When interstitial H at the asymmetric 52.2° grain boundary (3 -4 0)/(2 -11 10) (Σ75) in fcc Cu (site ranked 48 of 151 from the most stable by a learned potential, 1.04 solute atoms per nm²) is calculated with DFT-r2SCAN (remark: not checked against measurements), the E_seg relative to the most stable site in bulk Cu (negative if bound) is -0.07 eV.